We ran DFT-r2SCAN on hexagonal Al6Y2Ca [P6/mmm] and found that its PDOS(E_F) of calcium 3d orbitals per eV per atom of Ca is 0.46, its PDOS(E_F) of yttrium 4d orbitals per eV per atom of Y is 0.64 and its PDOS(E_F) of aluminum 3p orbitals per eV per atom of Al is 0.23.
We ran DFT-r2SCAN on orthorhombic Sn7Ag5Ba [Imm2] and found that its DOS at E_F is 0.34 per eV per atom.
We ran r2SCAN+rVV10 on monoclinic InK5I6 [C2/m] and found that its theoretical band-gap energy is 3.6 eV.
We ran DFT-r2SCAN on tetragonal Ni9WSc2 [P4/mmm] and found that its optical absorption per unit volume of a small spherical particle in water between 400 and 700 nm is 8.4 μm²/μm³ and its optical absorption per unit volume of a small spherical particle in water between 700 and 1350 nm is 2.2 μm²/μm³.
When Ca4AsCl5 [C2/m] is calculated with r2SCAN+rVV10, the electron effective mass along b is 0.33 m0, the electron effective mass along c is 0.44 m0 and the m_e* (⊥ bc) is 10 m0.
We ran DFT-r2SCAN on rhombohedral BaFr2P2O6 [R-3m] and found that its effective mass of holes in the a–b plane is 2.7 m0 and its hole effective mass along c is 1.8 m0.
When LiZr3In4 [P4/mmm] is calculated with DFT-r2SCAN, the reflection dip wavelength λ_dip is 520 nm and the reflectance R(λ_dip) is 48 %.
We ran DFT-r2SCAN on tetragonal Sn3Ni12Sc [P4/mmm] and found that its DOS at E_F is 0.58 per eV per atom.
When tetragonal Ta3Am2FrO10 [P4/mmm] is calculated with DFT-r2SCAN, the DOS at E_F is 0.23 per eV per atom.
When trigonal Nb6SnS8 [P-3] is calculated with DFT-r2SCAN, the band center ε_3p − E_F of occupied S states is -4.75 eV.
We ran DFT-r2SCAN on monoclinic PtCaH3 [C2/c] and found that its hole effective mass at 13° from the c* axis is 0.59 m0, its hole effective mass along [010] is 0.95 m0 and its effective mass of holes at 13° to the a-axis is 1.8 m0.
We ran r2SCAN+rVV10 on H3PO4 [P21/c] and found that its m*_h (∥ [101]) is 2.4 m0, its hole effective mass along [010] is 6.8 m0 and its effective mass of holes at 23° to the a-axis is 9.3 m0.
We ran DFT-r2SCAN on orthorhombic ZnAg14Si [Amm2] and found that its mean atoms-in-molecules (AIM) basin volume for Ag is 17.2 Å^3, its mean atoms-in-molecules (AIM) basin volume for Zn is 13.7 Å^3 and its mean atoms-in-molecules (AIM) basin volume for Si is 17.2 Å^3.
We ran DFT-HSE06 on orthorhombic ZnMg2F6 [Pnnm] and found that its theoretical band-gap energy is 7.9 eV.
We ran DFT-r2SCAN on rhombohedral OsLi6RbO6 [R-3m] and found that its E(VB) − E(VB−1) in the spin channel of the valence-band maximum is 0.00 eV.
We ran DFT-r2SCAN on orthorhombic ZnSr2Ba5 [Pbam] and found that its DOS at E_F is 0.71 per eV per atom.
We ran DFT-r2SCAN on monoclinic Zn3CuZr [P21/m] and found that its stiffness coefficient c44 is 56.4 GPa, its stiffness coefficient c55 is 35.9 GPa, its stiffness coefficient c66 is 72.3 GPa, its stiffness coefficient c15 is -25.4 GPa, its stiffness coefficient c25 is 8.9 GPa and its stiffness coefficient c35 is 12.6 GPa.
When orthorhombic AuYSi2 [Cmcm] is calculated with DFT-r2SCAN, the unscreened free-carrier plasma energy ħω_p is 4.43 eV, the lowest unscreened intraband plasma energy over electric-field directions is 4.07 eV, the energy of the lowest plasmon mode is 15.03 eV, the solar absorptance of an opaque sample is 41 %, the T_vis of a 10 nm film is 21 % and the width of the photon-energy range with hyperbolic dispersion is 0.00 eV.
When ThPaNi2As2 [P-3m1] is calculated with DFT-r2SCAN, the Th 6d orbital occupancy per atom is 2.9, the band center ε_6d − E_F of occupied Th states is -2.75 eV, the Th 5f orbital occupancy per atom is 0.5, the band center ε_5f − E_F of occupied Th states is -2.13 eV, the Pa 6d orbital occupancy per atom is 3.4 and the band center ε_6d − E_F of occupied Pa states is -2.93 eV.
When monoclinic Cr3Mn2Co3O16 [Cm] is calculated with r2SCAN+U shifted to the HSE06 gap, the RI at 589 nm (25° from the c axis) is 3.02, the b-axis refractive index at 589 nm is 3.23 and the real part of the refractive index at 589 nm with the electric field 25° off the a axis is 3.34.
We ran r2SCAN+U shifted to the HSE06 gap on monoclinic MoMg2Li3O6 [C2/m] and found that its RI at 589 nm (29° from the c axis) is 2.02, its b-axis refractive index at 589 nm is 2.31 and its real part of the refractive index at 589 nm with the electric field 10° off the a axis is 2.36.
When orthorhombic YOF (yttrium oxide fluoride) [Pnma] is calculated with DFT-r2SCAN, the m*_h,a is 1.7 m0, the hole effective mass along [010] is 3.1 m0 and the hole effective mass along c is 10 m0.
We ran r2SCAN+U on tetragonal VCrMg30O32 [P4/mmm] and found that its minimum magnesium–oxygen bond distance d_min is 2.03 Å, its minimum chromium–oxygen bond distance d_min is 2.05 Å and its minimum vanadium–oxygen bond distance d_min is 2.14 Å.
We ran r2SCAN+rVV10 shifted to the HSE06 gap on monoclinic InAgTlCl6 [C2] and found that its RI (long-wavelength limit) is 2.31, its ε_inf is 5.32, its 589 nm refractive index is 1.68, its static electronic birefringence is 0.608, its birefringence Δn at 589 nm is 0.407 and its E_onset (direct absorption, α = 1/μm) is 1.15 eV.